First-principles data

At the r2SCAN meta-GGA level, an O atom (bonded to 3 In and 1 Ga; 3.10 Å from the defect) at interstitial H (charge -1; as H on metal; nearest metals Ga at 1.8 Å, In at 2.0 Å, Ga at 2.9 Å, In at 2.9 Å and In at 3.0 Å) in a-InGaZnO$_4$ (remark: not checked against measurements; a learned potential made the glass; usually not the lowest form at this charge; without the cell's charged background, about 0.2 eV higher per unit of positive charge; with the core hole its sign may differ) shows an O 1s binding energy shift in the initial-state approximation, relative to the O mean in the pristine film of 0.10 eV and an initial-state oxygen 1s core-electron binding energy minus that of the same atom without the defect of -0.13 eV.